Simulation summary

Within r2SCAN with HSE06 band edges, Sr on In's site in bixbyite In2O3 (space group Ia-3) (site 8a at 0 0 0) is found to have a charge-state transition level (0/-) referenced to the VBM of 0.92 eV and a charge-state transition level (0/-) under the CBM of 1.68 eV. The (111) surface plane of NiNa3H5 (space group Cmcm, no. 63) (outermost layer Na, subsurface Na, from the bulk band edges) was studied in HSE06, where its E_vac − E_CBM equals 1.14 eV. Within r2SCAN, the (0001) surface plane of SmH3 (space group P-3c1, no. 165) (outermost layer 3 H, subsurface H, from the bulk band edges) (remark: 4f levels left out) is found to have a VBM depth below vacuum of 4.62 eV. A vacancy on the S sublattice in GaLaOS2 (space group Pbcm, no. 57) (4d site at (0.34, 0.51, 0.25), at the chemical potential limit giving the lowest defect formation energy) was studied in r2SCAN with HSE06 band edges (remark: further charges may be stable), where its defect formation energy with EF halfway between the VBM and CBM equals 1.34 eV. Within r2SCAN+rVV10 with HSE06 band edges, F on Te's site in defect chalcopyrite ZnGa2Te4 (space group I-4) (in the growth that favours it most) (remark: further charges may be stable) is found to have an E_f(q = +1, EF = E_VBM) of 0.95 eV and an E_f(q = -1, EF = E_VBM) of 2.75 eV. The (001) surface plane of β-K2SO4-type CoRb2Cl4 (outermost layer Rb, subsurface 2 Cl, pattern: 1 of 2 that end so) was studied in r2SCAN+U+rVV10, where its direction-averaged surface stress (tensile positive) equals 0.0 N/m. The (111) surface plane of Ni3CoSi8 (space group Pm-3m, no. 221) (outermost layer 4 Si, subsurface CoNi3) was studied in r2SCAN, where its direction-averaged surface stress (tensile positive) equals 1.4 N/m. Within r2SCAN, a neutral vacancy on the Cr sublattice in Nb3CrS6 (space group P6322, no. 182) (in the chromium-rich limit) is found to have an unrelaxed formation energy E_f of 1.83 eV and a change in total magnetic moment of -4.6 Bohr magnetons. Within r2SCAN with HSE06 band edges, Cl on O's site in Mg2ZnO3 (space group Cmc21) (site 4a at 0 0.33 0.89) is found to have a charge-state transition level (+/0) referenced to the VBM of 4.19 eV and a charge-state transition level (+/0) under the CBM of 0.11 eV. Within r2SCAN+U, the (111) surface plane of elpasolite FeKCs2F6 (outermost layer half a plane of K, subsurface Cs, from the bulk band edges) is found to have a VBM depth below vacuum of 5.36 eV. Within r2SCAN+rVV10, GaAuI3Br (space group P1, no. 1) is found to have a calculated bandgap in the monolayer limit of 2.69 eV. Within r2SCAN with HSE06 band edges, a native O interstitial in moganite (SiO2) (space group C2/c, no. 15) (at the chemical potential limit most favorable to the defect) is found to have a defect formation energy with EF halfway between the VBM and CBM of 3.37 eV. Within r2SCAN+rVV10 with HSE06 band edges, Sr on Sn's site in Sr2SnS4 (space group Ama2) is found to have an emission linewidth at room temperature for electron capture by the +2 charge state of 0.70 eV. The (111) surface plane of Mo2C (space group Pbcn, no. 60) (outermost layer Mo, subsurface Mo, Mo and 2 C) was studied in r2SCAN, where its work function Φ equals 3.90 eV. In the lab, Mo2C (phase not stated) shows a work function of 4.74 eV. Within r2SCAN+rVV10 with HSE06 band edges, antisite Li on the Ca sublattice in YCaLiBr6 (space group P-31c, no. 163) (remark: further charges may be stable) is found to have an emission linewidth at room temperature for electron capture by the 0 charge state of 0.60 eV. Within HSE06, the (010) surface plane of weberite-type NbLa3O7 (space group Pnma, no. 62) (outermost layer La, subsurface 2 O, from the bulk band edges) is found to have a VBM depth below vacuum of 3.84 eV. TiPbO3 (space group C2/m, no. 12) was studied in r2SCAN+rVV10, where its energy above hull (E_hull) equals 66 meV/atom, its cohesive energy equals 5.85 eV per atom, its crystallographic density Dx equals 7.37 g/cc and its formation energy with SOC equals -2.479 eV per atom. When TiPbO3 (P4mm) is measured, the density is 7.9 g/cm³ (single crystal). When TiPbO3 (distorted CaTiO3 type, P4mm) is measured, the formation enthalpy is -286.5 kcal/mol (298 K). Within HSE06, the complex formed by a vacancy on the Ge sublattice and Si incorporated on the Ge sublattice in α-quartz GeO2 (remark: the host may rearrange around Si_Ge–v_Ge(-2); Si_Ge–v_Ge can rearrange into a lower defect) is found to have a metastable charge-state transition level (-/2-) referenced to the VBM of 3.62 eV, a metastable charge-state transition level (-/2-) under the CBM of 1.85 eV, a metastable charge-state transition level (2-/3-) referenced to the VBM of 5.12 eV and a metastable charge-state transition level (2-/3-) under the CBM of 0.35 eV. Within r2SCAN+rVV10, GeSb2Te4 (space group R3m, no. 160) is found to have an exfoliation energy of 21.0 meV/Å^2, an energy per atom required to isolate a layer from the bulk of 47 meV/atom, a ΔV_vac across the monolayer of 0.54 eV and a monolayer thickness between outermost atomic centers of 11.07 Å. Within r2SCAN+rVV10, CrTeI (space group Pmmn, no. 59) is found to have an on-site magnetic moment m_Cr of 3.17 Bohr magnetons, an on-site magnetic moment m_Te of -0.22 Bohr magnetons and an on-site magnetic moment m_I of -0.05 Bohr magnetons. Zr incorporated on the In sublattice in InSeO4H (space group P-1, no. 2) (Wyckoff position 2i (0.31, 0.69, 0.49)) was studied in r2SCAN with HSE06 band edges, where its zero-phonon line for hole capture in charge state -1 equals 3.90 eV, its Franck–Condon relaxation energy on hole trapping by the -1 charge state equals 2.03 eV, its average vibrational quantum for hole capture by a center of charge -1 equals 31 meV, its lower limit on the Huang–Rhys factor for hole capture by a center of charge -1 equals 66.6, its classical barrier height Eb for nonradiative h⁺ capture at q = -1 equals 0.43 eV and its PL band maximum ħω_max for radiative capture of a VBM hole in charge state -1 equals 1.86 eV. Within r2SCAN with HSE06 band edges, S incorporated on the F sublattice in ZnBaF4 (space group Cmc21, no. 36) (Wyck. 4a, frac. coords. 0 0.08 0.55, most defect-favoring growth limit) (remark: further charges may be stable) is found to have a defect formation energy with EF halfway between the VBM and CBM of 2.00 eV. Within HSE06, a random alloy of HfO0.074Se1.926 (space group P-3m1, no. 164) (remark: The cell didn't keep the structure that is given, since its atoms moved up to 0.9 Å from their sites, so its values are those of a distorted form) is found to have a calculated Eg (with SOC) of 1.09 eV and a lowest direct bandgap Eg^dir at the computed k-points of 2.34 eV. C24H20N2O10Pb2 (space group P-1, no. 2) was studied in r2SCAN+rVV10, where its exfoliation energy equals 14.5 meV/Å^2, its energy per atom required to isolate a layer from the bulk equals 16 meV/atom and its ionisation energy I of the free-standing layer equals 6.47 eV.